When Sr3Cu4Zn4 [C2/m] is calculated with r2SCAN, the average atomic basin volume of strontium from Bader analysis is 20.1 Å3, the average atomic basin volume of copper from Bader analysis is 21.6 Å3 and the average atomic basin volume of zinc from Bader analysis is 22.5 Å3. We ran r2SCAN on tetragonal NbTiY2Si2 [P-4m2, no. 115] and found that its plasma frequency ωp is 2.46 eV, its vF,rms is 3.08 ×10⁵ m/s, its figure of merit ρ0λ is 25.6 ×10⁻¹⁶ Ω m², its plasma frequency along the direction where it is lowest is 0.37 eV, its ωp,max is 3.00 eV and its resistivity–mean free path product along the best axis is 17.2 ×10⁻¹⁶ Ω m².